Crystal, Symmetry, Theory, Result
Hf6GeBi2, P-62m, DFT-r2SCAN, modulus of rigidity (G) 53.2 GPa; Young's modulus E 139 GPa; ν 0.31; density 13.2 g/cm3; bulk modulus B 120 GPa; AU 0.11
SrHfB2O6, R-3, r²SCAN shifted to the HSE06 gap, refractive index perpendicular to the c axis at 589 nm 1.78; refractive index nc at 589 nm 1.71
SnCrAgSe3, Cmcm, DFT-r2SCAN, average spin moment per Cr atom including induced moments 3 Bohr magnetons
Au4Pd3Sc2, C2/m, DFT-r2SCAN, volume per atom 16.9 Å^3/atom